Computed values

DFT (PBEsol) run on Fe2Co7Si3 (space group Immm, No. 71) finished: VRH Poisson's ratio = 0.381, polycrystalline longitudinal sound velocity = 6.211 km s⁻¹, polycrystalline transverse sound velocity = 2.719 km s⁻¹, Debye temperature derived from elastic moduli = 416.2 K
DFT (PBEsol) run on FeGeOS (space group P212121, No. 19) finished: calculated band gap E_g = 0.00 eV